Calculated properties

Calculations on WRu2Ir [Cmcm] with r²SCAN yield a bare Drude plasma energy of 4.87 eV, a smallest eigenvalue of the unscreened plasma frequency tensor of 4.77 eV, a solar absorptance of an opaque sample of 37 %, a visible light transmittance of a 10 nm film of 9 %, a bandwidth of hyperbolic dispersion of 0.00 eV and a mean imaginary part of the interband dielectric function from 800 to 2500 nm of 46.
Calculations on RbNa2LaCl6 [R3, #146] with r2SCAN+SOC yield a spin splitting of the valence band of 16 meV and a spin-splitting energy ΔE (CB) of 4 meV.
With r²SCAN, we obtain for VNi2P3 [Pmc21, #26] a bare plasma frequency ωpl of 3.06 eV, a root mean square (RMS) electron velocity on the Fermi surface of 3.09 ×10⁵ m/s, a ρλ of 17.8 ×10⁻¹⁶ Ω m², a minimum plasma energy ħω_p of 2.60 eV, a Drude plasma energy (maximum over directions) of 3.31 eV and a resistivity–mean free path product along the best axis of 15.3 ×10⁻¹⁶ Ω m².
Calculations on Cs2Mn3S4 [C222, #21] with r2SCAN+rVV10 yield an E_above_hull of 12 meV per atom, an E_coh of 4.02 eV atom⁻¹ and a density of 4.03 g/cm^3. Experiment gives Cs2Mn3S4 (orthorhombic, Ibam) a density of 3.86 g/cm³ (single crystal, X-ray).